Simulation summary

| formula | system | theory | computed energy band gap (at the transition state) [eV] |
|---|---|---|---|
| polar orthorhombic ZrO2 (space group 29) with a cation-site Ce fraction of 12.5% | (111) film, -2% biaxial strain, Zr28Ce4O64 SQS cell, homogeneous polarization switching via the tetragonal phase | HSE06 on r2SCAN+rVV10 geometries | 4.08 |